Compound & Case & Method & Force pulling the H back (at 2.14 fs) [eV/Å] & Force pulling the H back (at 4.97 fs) [eV/Å] & Force pulling the H back (at 9.22 fs) [eV/Å] & Force pulling the H back (at 15.28 fs) [eV/Å] \\
\hline
HCl-modified Si(100) (0.8 HCl nm⁻² added to the bare p(2×2) buckled-dimer surface) & recoil ejection of H from the surface, kick along the outward normal to the H atom, which has 1 H-Si bond to the surface and lies 0.49 Å below the highest atom, 1.18 nm² cell at 0 K, one trajectory after a recoil of 3.683 eV & r2SCAN molecular dynamics & 2.93 & 2.40 & 0.78 & 0.31 \\